DFT results

- rock-salt strontium monosulfide, at 1.5 GPa: DFT-LDA average electron effective mass 0.40 m₀